DFT results

B3LYP-D4/C-PCM with 12 explicit outer waters run on [Zr(C4H5NO4)(OH)2(H2O)2] (solvent: water), pentagonal bipyramidal, singlet, ligand bound by 1 amine N and 2 carboxyl O; ligand, in any protonation state: L-aspartate finished: avg. d(Zr–O_carboxyl) = 2.165 Å, average bond distance between Zr and the amine N of the ligand = 2.369 Å, d_avg(Zr–OH) = 2.047 Å, ⟨r(Zr–OH2)⟩ = 2.295 Å, number of H-bonds donated to outer-shell waters = 5, number of hydrogen bonds donated to the solute by outer-shell water molecules = 5